Calculated properties

- KAg3Se2 [C2/m]: r²SCAN strongest infrared line 104 cm-1, strongest infrared line's intensity 179 km/mol, total infrared intensity 652 km/mol, highest polar longitudinal frequency 171 cm-1
- H1 O5 S1 Sm1 [P2₁/c, no. 14]: r²SCAN strongest infrared line 1152 cm-1, strongest infrared line's intensity 869 km/mol, total infrared intensity 5484 km/mol, highest polar longitudinal frequency 3683 cm-1
- Ag2 Mg1 Se4 Sn1 [I4̄2m, no. 121]: r²SCAN+rVV10 and r²SCAN strongest infrared line 261 cm-1, strongest infrared line's intensity 544 km/mol, total infrared intensity 1328 km/mol, highest polar longitudinal frequency 296 cm-1
- As1 O7 Sc3 [C222₁, no. 20]: r²SCAN strongest infrared line 424 cm-1, strongest infrared line's intensity 1070 km/mol, total infrared intensity 11339 km/mol, highest polar longitudinal frequency 873 cm-1
- Bi4 Se3 Te3 [R3m, no. 160]: r²SCAN+rVV10 and r²SCAN strongest infrared line 73 cm-1, strongest infrared line's intensity 4011 km/mol, total infrared intensity 4739 km/mol, highest polar longitudinal frequency 166 cm-1
- B1 Li3 N2 [P4₂/mnm, no. 136]: r²SCAN strongest infrared line 1724 cm-1, strongest infrared line's intensity 1989 km/mol, total infrared intensity 4314 km/mol, highest polar longitudinal frequency 1797 cm-1
- Cr2 Ni1 S4 [C2/m, no. 12]: r²SCAN and PBEsol+U strongest infrared line 229 cm-1, strongest infrared line's intensity 792 km/mol, total infrared intensity 2205 km/mol, highest polar longitudinal frequency 386 cm-1
- Zn3BeS4 [P-43m]: r²SCAN strongest infrared line 490 cm-1, strongest infrared line's intensity 1601 km/mol, total infrared intensity 2910 km/mol, highest polar longitudinal frequency 529 cm-1
- Al2 Mg1 O16 Si6 [P1, no. 1]: r²SCAN strongest infrared line 1133 cm-1, strongest infrared line's intensity 2478 km/mol, total infrared intensity 18606 km/mol, highest polar longitudinal frequency 1252 cm-1
- Be1 N4 Si2 Zn1 [I4̄, no. 82]: r²SCAN strongest infrared line 734 cm-1, strongest infrared line's intensity 2353 km/mol, total infrared intensity 8760 km/mol, highest polar longitudinal frequency 1045 cm-1
- HgCr2S4 [Fd-3m]: r²SCAN and HSE06 strongest infrared line 318 cm-1, strongest infrared line's intensity 1355 km/mol, total infrared intensity 1973 km/mol, highest polar longitudinal frequency 376 cm-1
- Na1 O1 Rb1 [P4/nmm, no. 129]: r²SCAN strongest infrared line 253 cm-1, strongest infrared line's intensity 518 km/mol, total infrared intensity 912 km/mol, highest polar longitudinal frequency 402 cm-1
- O5 Te1 Zn2 [C2/c, no. 15]: r²SCAN strongest infrared line 470 cm-1, strongest infrared line's intensity 769 km/mol, total infrared intensity 5130 km/mol, highest polar longitudinal frequency 779 cm-1
- C1 F1 La1 N2 [Cmcm, no. 63]: r²SCAN strongest infrared line 2085 cm-1, strongest infrared line's intensity 3500 km/mol, total infrared intensity 5639 km/mol, highest polar longitudinal frequency 2214 cm-1
- Ca1 Co1 F4 [I4₁/a, no. 88]: r²SCAN+U and HSE06 strongest infrared line 403 cm-1, strongest infrared line's intensity 457 km/mol, total infrared intensity 1510 km/mol, highest polar longitudinal frequency 524 cm-1
- LiCdBO3 [P-1]: r²SCAN strongest infrared line 1202 cm-1, strongest infrared line's intensity 1291 km/mol, total infrared intensity 3992 km/mol, highest polar longitudinal frequency 1380 cm-1